formula  space group  system  theory  remark  result  experimental value
AlAs₃In₂  I4̄m2  under uniaxial strain of -1% in the [110] direction  GGA-PBEsol  -  calculated minimum direct band gap 0.239 eV  -
CoCuNiPt  Pmmm  -  GGA-PBEsol  -  density 13.09 g cm⁻³; average nearest-neighbour interatomic distance 2.555 Å; a-axis lattice constant 3.580 Å; lattice parameter b 3.647 Å; c 3.657 Å; mean Cu-site bond distance (CN = 12) 2.565 Å  -
Al₉NbTa₂  Fmmm  under uniaxial strain of -0.8% in the [001] direction  GGA-PBE  -  a-axis lattice constant 5.461 Å; lattice parameter b 8.605 Å; c 16.24 Å; density 6.074 g cm⁻³; average nearest-neighbour interatomic distance 2.704 Å; min. Ta–1NN distance 2.704 Å  -
HfPtSe2Te2  P2/m  at 2 GPa  r2SCAN+D3(BJ)  -  calculated band gap E_g 0.0 eV  -
InPdY  F4̄3m  -  PET-MAD-S 1.6 (machine-learned potential)  -  volume per atom 25 A^3/atom  -
Mo4O5  I4/m  -  LDA  doubtful: it includes the strain energy of another functional's geometry  formation enthalpy -1.3 eV per atom  -
anatase-type tin dioxide  -  (100) plane strained biaxially by -3%  GGA-PBEsol  -  calculated minimum direct band gap 2.248 eV  SnO2 (P42/mnm): band gap 3.6 eV (n-type)
monoclinic tungsten trioxide  P2₁/c  (001) plane strained biaxially by +2%  GGA-PBEsol  -  strain-induced change in total energy 2.748 meV per atom; average in-plane stress (tensile positive) 1.051 GPa  -
GeC  -  sheet, +1.6% uniaxial strain along a shortest lattice vector, other dimensions held  GGA-PBEsol  -  strain-induced change in total energy 5.349 meV per atom; uniaxial membrane stress (negative in compression) 2.514 N/m  -
tin nitride  I4̄3d  -  LDA  -  G_Hill 56.78 GPa; polycrystalline Young's modulus (Hill) 144.8 GPa; c11 142.6 GPa; c12 90.09 GPa; c44 94.56 GPa  Sn3N4 (γ, spinel, Fd-3m): shear modulus 64 GPa (nanoindentation)
Se₄SnZr  P3̄m1  +2.4% (0001) biaxial strain, out-of-plane dimension fixed  LDA  -  calculated minimum direct band gap 0.823 eV  -
Co₃RuSi₈  C2/m  -  GGA-PBEsol  -  formation enthalpy -0.5 eV per atom  -
BaSrTi2O6  I4mm  -  rigid-ion Morse (force field)  doubtful  volume per atom 12 A^3/atom  -
As₃Ga₂In  Imm2  external pressure of 1 GPa  HSE06  -  calculated band gap E_g 1.1 eV  -
HfN₂Ti  P6̄m2  -  GGA-PBEsol  without LO-TO splitting  maximum zone-center phonon frequency (no LO-TO splitting) 687 1/cm  -
K5AgSe3  P-62m  +1.5% biaxial strain in the (0001) plane  PET-OMat-S (machine-learned potential)  -  strain-induced change in total energy 2.381 meV per atom; average in-plane stress (tensile positive) 0.616 GPa  -